Computed values

Task: estimate the DFT (PBEsol) result for the Σ = 5 (210) symmetric tilt boundary about [001] in fcc copper decorated with substitutional gold (coverage of 1 Au per 0.14 nm² of grain boundary, strained in tension perpendicular to the boundary at 0 K without Poisson contraction, 30-site bicrystal supercell with a smallest lateral dimension of 3.6 Å and boundaries separated by 12 Å) (remark: not checked against measurements; usually a few % past an instability).
Answer: theoretical strength σ_th (maximum normal stress in tension) 21.0 GPa

Task: estimate the LAK on r2SCAN geometries result for an O atom (bonded to 3 Ga at 1.86 to 1.90 Å) in am-Ga2O3 (no defects, quench #6) (remark: such values missed their lab check; a learned potential made the glass).
Answer: oxygen-17 quadrupolar coupling C_Q 5.92 MHz

Q: What does hybrid DFT (HSE06) give for an As vacancy in the interfacial region of pseudomorphic In0.5Ga0.5As on InP(001) (3.7 Å into the In0.5Ga0.5As from interface 1, at a site bonded to 2 Ga + 2 In, Fermi level at the VBM of In0.5Ga0.5As, against grey As) (remark: one site in one model; not checked against measurements)?
A: The ΔE_f, charge state +3 is 2.63 eV, the ΔE_f, charge state +2 is 2.69 eV, the ΔE_f, charge state +1 is 2.15 eV, the ΔE_f, charge state 0 is 2.94 eV and the ΔE_f, charge state -2 is 4.78 eV.

Task: estimate the rev-vdW-DF2 result for an ordered monolayer of the sulfonic acid C12H26O3S (R-SO3H → RSO3* + H*, R = dodecyl, H* on a surface anion) on bare monoclinic ZrO2(001) (3.73 molecules per nm², 1 per cell) (remark: this kind of calculation missed its lab check).
Answer: monolayer thickness (top atom of the uncoated surface to top atom of the molecules, excluding H) 12.1 angstrom

Q: What does LAK on r2SCAN geometries give for an O atom (bonded to 3 Ga and 1 Zn at 1.96 to 2.08 Å) in amorphous oxide of Ga and Zn in the atomic ratio 5:1 (no defects, quench #3) (remark: such values missed their lab check; a learned potential made the glass)?
A: The oxygen-17 quadrupolar coupling C_Q is 1.80 MHz.

Q: What does r2SCAN+rVV10//rev-vdW-DF2 give for Hacac adsorbed on Ni/Si-terminated NiSi(010) (axes b < a < c) (Hacac: acetylacetone (enol)) (remark: the same calculation in rev-vdW-DF2 missed its lab check on binding energies)?
A: The harmonic ΔG_ads at 200 °C, 10 Pa is -1.25 eV, the harmonic ΔG_ads at 300 °C, 10 Pa is -0.92 eV and the harmonic ΔG_ads at 400 °C, 10 Pa is -0.61 eV.

Q: What does hybrid DFT (HSE06) give for interstitial oxygen close to the interface of amorphous Al2O3 with the (001) face of In2O3 in the bixbyite structure (in a-Al2O3 2.7 Å from interface 2, nearest neighbours 1 Al + 1 In + 1 O when q = +2, 2 Al + 2 In when q = -2) (remark: one site in one model; the defect moves or rebonds away from this site; its depth differs with its charge; this method missed its lab check)?
A: The isotropic hyperfine coupling constant A_iso of the 17O nucleus with the most spin density, charge state -1 is -54.6 MHz.

Q: What does G0W0@ωB97X-D3(BJ)//ωB97X-D3(BJ) give for gaseous Cu(nacnac)(N2) (name: (N,N'-dimethyl-2,4-pentanediiminato)(dinitrogen)copper) (remark: not checked against measurements)?
A: The E_B of occupied level 1 (numbered from the HOMO, degenerate levels grouped) is 6.8 eV, the E_B of occupied level 2 (numbered from the HOMO, degenerate levels grouped) is 7.4 eV, the E_B of occupied level 3 (numbered from the HOMO, degenerate levels grouped) is 8.5 eV, the E_B of occupied level 4 (numbered from the HOMO, degenerate levels grouped) is 8.7 eV, the E_B of occupied level 5 (numbered from the HOMO, degenerate levels grouped) is 8.9 eV and the E_B of occupied level 6 (numbered from the HOMO, degenerate levels grouped) is 9.1 eV.

Q: What does DFT (LDA) give for polar orthorhombic (space group No. 29) HfO2 with Sr on 3.12% of cation sites, compensating V_O on 1.56% and uncompensated V_O on 3.12% of O sites (at zero stress, one Hf31SrO61 SQS realization, spatially uniform switching, roles of polar and spacer layers exchanged) (remark: the same calculation in r2SCAN+rVV10 missed its lab check; real films switch at far lower fields)?
A: The intrinsic switching field from the maximum slope of the energy path, forward is 14.7 MV/cm and the intrinsic E_c from the steepest slope of the path (backward) is 10.1 MV/cm.

Task: estimate the PBEsol ΔSCF on r2SCAN+rVV10 geometries result for a surface O atom (bonded to Si, and to Ga of the adsorbate; 0.3 Å below the adsorbate-free surface's top heavy atom) beside the adsorbed product of the step O-Ga(NMe2)2* + H → O-Ga(NMe2)* + HNMe2 (earlier: Ga(NMe2)3 monomer binds at O-H and loses NMe2 as HNMe2) on α-cristobalite SiO2(101) with 4.9 Q³ silanols/nm² (adsorbate coverage of 0.61 per nm²) (remark: its lab check passed, but had no case like this; the product may have lower forms).
Answer: O 1s BE (vs. E_vac of the adsorbate-free surface, one-point calibration to experiment) 536.53 eV and O 1s binding energy shift relative to the substrate peak -1.41 eV

Q: What does DFT (r2SCAN) give for substitutional Cr on the Mo site (CrMo) in trimolybdenum silicide (Mo3Si) (Pm-3n) (chemical-potential range limited by precipitation of the pure elements or by vacancies forming spontaneously, without other compounds as competing phases) (remark: not checked against measurements)?
A: The heat of solution of bulk chromium at the Mo-rich limit is 0.53 eV and the heat of solution of bulk chromium at the Si-rich limit is 0.09 eV.

Q: What does hybrid DFT (HSE06) give for substitutional Co on the Al site (CoAl) in w-aluminum nitride (charge -1, spin 3/2, about C3v symmetry, nucleus: N with 3 Al at 1.84 Å and 1 Co at 2.03 Å, 2.03 Å from the atom with the most spin)?
A: The smallest-magnitude principal value of the ¹⁴N hyperfine tensor is 2.89 MHz, the intermediate-magnitude principal value of the ¹⁴N hyperfine tensor is 2.89 MHz, the largest-magnitude principal value of the ¹⁴N hyperfine tensor is 5.21 MHz and the core polarisation term of the ¹⁴N isotropic HFCC is -0.73 MHz.

Q: What does PBEsol on rescaled r2SCAN geometries give for the B_i-N_i defect pair in molybdenum (Mo) (Im-3m) (108-site cell, d(B–N) = 2.45 Å, 1 host neighbor in common, CN(B–Mo) = 6, CN(N–Mo) = 4) (remark: not checked against measurements; the interaction reaches far, so further shells and periodic images may matter)?
A: The pair binding energy (positive when binding is favorable) is -0.494 eV.

Task: estimate the rev-vdW-DF2 result for RuCl(CO) adsorbed on Al/Ru-terminated RuAl(110).
Answer: Bader net charge Q_ads -1.61 e, adsorption-induced work function shift Δφ for a surface area of 1.01 nm² per adsorbate 0.23 eV and top harmonic vibrational frequency of the adsorbed species 1445 cm^-1

Task: estimate the PBEsol on r2SCAN geometries result for Os solute in vanadium nitride (VN) (P-6m2) (chemical-potential range limited by precipitation of the pure elements or by vacancies forming spontaneously, without other compounds as competing phases) (remark: not checked against measurements).
Answer: activation energy for interstitial diffusion at equilibrium under V-rich conditions, referenced to the most stable site 11.03 eV and activation energy for interstitial diffusion at equilibrium under N-rich conditions, referenced to the most stable site 13.79 eV

Q: What does DFT (r2SCAN) give for niobium nitride (NbN) (Fm-3m) (sheared along [1-10] on (111), cell otherwise free to relax) (remark: in r2SCAN the structure is unstable, or nearly so, even before it's strained)?
A: The d_min(Nb–N) at peak stress (neighbor pairs of the unstrained lattice) is 2.16 angstrom and the maximum Nb–N bond length at peak stress (bonds as defined in the unstrained crystal) is 2.26 angstrom.

Q: What does HSE06 ΔSCF on HSE06+D3(BJ) geometries give for an S atom (bonded to 3 Mo at 2.37 to 2.38 Å; 2.8 Å from the defect's centre; 1.5 Å into the monolayer MoS2 from the interface) at an S vacancy with added 2 F (charge -1; spin moment 1 μB; 0.7 Å into the monolayer MoS2 from the interface) in a stack of single-layer MoS2 with an amorphous SiO2 overlayer (remark: atoms' shifts narrowly missed their lab check; one small model of the interface; the mean of any spin-split line; includes a wider rearrangement of the stack; atoms move off their sites)?
A: The S 2p core-level shift relative to the same atom in the defect-free structure is -0.34 eV.

Q: What does RPBE//rev-vdW-DF2 give for the reaction TiCpCl3* → TiCl3* + (Cp)* on Si-terminated C54-TiSi2(111) precovered with 8.8 Si per nm² (1.36 nm² cell) (remark: it binds differently on the clean surface)?
A: The transition-state energy relative to that on the clean surface, both referenced to the gas phase is 0.32 eV.

Task: estimate the DFT (r2SCAN) result for Ca migration by the vacancy mechanism in MoN (Pnma) (on Mo's site, paired with a vacancy of Mo, axes b < c < a) (remark: not checked against measurements; the perfect host can distort, which makes this less sure; a structure wasn't relaxed in its final electronic state; activation energies built on it missed their lab check).
Answer: energy barrier for migration parallel to [010] 3.20 eV, upper bound on the migration barrier within the (100) plane 3.35 eV, upper bound on the 3D migration barrier 3.64 eV and highest transition-state energy among the impurity hops, referenced to the ground-state impurity–vacancy complex 0.65 eV

Q: What does PBEsol ΔSCF on HSE06 geometries give for a Ge atom (bonded to 1 P at 2.40 Å and 3 Ge at 2.45 to 2.48 Å; bonded to the added P; 2.0 Å into the Ge from the interface) at a Ge dangling bond (backed by two Ge and one O) with P in place of the Ge (charge 0; 0.6 Å into the Ge from the interface) in a stack of SiO2 on Ge(001) (remark: atoms' shifts narrowly missed their lab check; one small model of the interface)?
A: The Ge 2p CLS vs. the average BE inside defect-free Ge is -0.03 eV, the Ge 2p core-level shift in the initial-state approximation, relative to the average for atoms inside the germanium in the absence of the defect is -0.06 eV and the Ge 2p final-state shift, referenced to the mean peak position in the interior of the pristine Ge is 0.03 eV.

Task: estimate the HISS result for V_O with 2 Al replacing 2 adjacent Hf near the a-HfO2/a-In2O3 interface (2.0 Å deep in a-HfO2, measured from interface 1) (remark: one site in one model; the defect moves or rebonds away from this site; a nearby site is lower; a lower state of another sort isn't counted; includes a wider rearrangement of the stack; involves a charge at which the stack's own anions bond to each other; the same calculation in HSE06 missed its lab check).
Answer: Fermi level above the amorphous In2O3 VBM at which charge states +2 and 0 have equal formation energy 2.07 eV

Task: estimate the DFT (r2SCAN) result for sodium interstitial at the Cd-core 30-degree Shockley partial in cadmium telluride (CdTe) (F-43m) (Burgers vector 1/6⟨112⟩, line along ⟨110⟩, glide plane (111), core structure: glide set, unreconstructed, one defect per 18.5 Å of line) (remark: this method missed its lab check in Si; only the best place tried, as it's hardly bound or is repelled; includes the potential of a charged line, which depends on the cell).
Answer: binding energy to the dislocation in charge state +1 (positive = attractive) -0.10 eV

Q: What does PBEsol on r2SCAN geometries give for substitutional Sb on the N site (SbN) in Ta4N5 (I4/m) (most favorable crystallographically distinct site, rich conditions limited only by the pure elements or spontaneous vacancies, no other intermetallics or compounds included) (remark: not checked against measurements)?
A: The heat of solution of bulk antimony at the Ta-rich limit is 5.24 eV and the heat of solution of bulk antimony at the N-rich limit is 7.51 eV.

Q: What does rev-vdW-DF2 with HSE06 band edges give for substitutional P on the Ta site (PTa) in ferroelectric lithium tantalate (each chemical potential set to the energy per atom of the pure element) (remark: not checked against measurements)?
A: The formation energy ΔE_f with the Fermi level at the center of the bandgap is 4.92 eV and the thermodynamically stable charge state at E_F = E_VBM + E_g/2 is 0.00 e.